First-principles data

[r²SCAN] ReAlSi (No. 107), no spin: theoretical density = 9.92 g/cm^3, atomisation energy per atom = 5.78 eV per atom
[r²SCAN] KMn2SbO (No. 107): theoretical density = 4.30 g/cm^3, atomisation energy per atom = 3.38 eV per atom, electronic DOS g(EF) = 0.158 per eV per atom
[r²SCAN] PrMg5Pt4 (No. 38): theoretical density = 8.92 g/cm^3, E_hull (compound itself excluded from the hull) = 132 meV atom⁻¹, electronic DOS g(EF) = 0.39 per eV per atom
[r²SCAN+U] LiCrSiO4 (Imma): theoretical density = 4.04 g/cm^3, E_hull (compound itself excluded from the hull) = 43 meV atom⁻¹
[r²SCAN] Mg2AuP2 (No. 166): theoretical density = 4.78 g/cm^3, atomisation energy per atom = 2.96 eV per atom, electronic DOS g(EF) = 0.40 per eV per atom
[GGA-PBE] Hf3Rh2Si3 (No. 63): theoretical density = 10.47 g/cm^3, E_hull (compound itself excluded from the hull) = 15 meV atom⁻¹, atomisation energy per atom = 6.53 eV per atom, electronic DOS g(EF) = 0.62 per eV per atom
[GGA-PBE] TbCd2 (No. 191): theoretical density = 8.57 g/cm^3, E_hull (compound itself excluded from the hull) = -27 meV atom⁻¹, electronic DOS g(EF) = 0.72 per eV per atom
[r²SCAN] CoMn2Fe3O8 (No. 8): theoretical density = 5.20 g/cm^3, E_hull (compound itself excluded from the hull) = 10 meV atom⁻¹, atomisation energy per atom = 5.16 eV per atom
[r²SCAN] full-Heusler Co2TiGe: theoretical density = 8.10 g/cm^3, E_hull (compound itself excluded from the hull) = -50 meV atom⁻¹, atomisation energy per atom = 5.01 eV per atom, electronic DOS g(EF) = 0.20 per eV per atom
[GGA-PBE] ZrIrGa (No. 62): theoretical density = 11.15 g/cm^3, atomisation energy per atom = 6.20 eV per atom, electronic DOS g(EF) = 0.53 per eV per atom
[r²SCAN] Cs7LiSi8 (No. 205): theoretical density = 3.19 g/cm^3, atomisation energy per atom = 2.92 eV per atom
[r²SCAN] vanadium diantimonide (No. 140): theoretical density = 7.62 g/cm^3, E_hull (compound itself excluded from the hull) = 96 meV atom⁻¹, atomisation energy per atom = 3.34 eV per atom, electronic DOS g(EF) = 0.46 per eV per atom
[GGA-PBE] osmium ditelluride (No. 205): theoretical density = 10.92 g/cm^3, E_hull (compound itself excluded from the hull) = 12 meV atom⁻¹, atomisation energy per atom = 4.46 eV per atom, electronic DOS g(EF) = 0.05 per eV per atom
[r²SCAN] LiYZrO4 (Pmc21): theoretical density = 4.56 g/cm^3, E_hull (compound itself excluded from the hull) = 73 meV atom⁻¹, atomisation energy per atom = 6.64 eV per atom
[r²SCAN] Au3Ga (No. 59): theoretical density = 15.82 g/cm^3, E_hull (compound itself excluded from the hull) = 64 meV atom⁻¹, atomisation energy per atom = 3.33 eV per atom, electronic DOS g(EF) = 0.29 per eV per atom
[r²SCAN] perovskite KNiF3 (Pm-3m): theoretical density = 3.99 g/cm^3, E_hull (compound itself excluded from the hull) = -32 meV atom⁻¹, atomisation energy per atom = 4.27 eV per atom; vs experimental value: density 3.99 g/cm³ (perovskite)